First-principles data

| compound | symmetry | case | functional | remark | electron affinity χ [eV] |
|---|---|---|---|---|---|
| Te2Se | R3m | sheet, 2 layers | vdW-DF-C09 | doubtful | 5.5 |
| (100)-oriented Sr<sub>4</sub>SbTe<sub>2</sub>Cl surface | I4/mmm | 6.5 Å thick | GGA-PBEsol | - | 2.6 |
| (001)-oriented cubic calcium zirconium hexafluoride surface | - | 8.5 Å thick | HISS | - | 2.0 |
| (001)-oriented GaAl<sub>4</sub>N<sub>5</sub> surface | Immm | 21.7 Å thick | LDA | - | 3.6 |
| In3Al2NP4 | Cm | (010) surface, 3.9 Å film | HSE12+SOC | - | 3.2 |
| (010)-oriented Pb<sub>5</sub>S<sub>3</sub>Te<sub>2</sub> surface | R-3m | 4.3 Å thick | SOGGA | - | 3.2 |
| (11-20)-oriented InAlSe<sub>2</sub> surface | R3m | 7.4 Å thick | HSE06 | - | 4.4 |
| Rb2PdH4 | I4/mmm | (100) surface, 6.0 Å film | r2SCAN+rVV10 | - | 1.3 |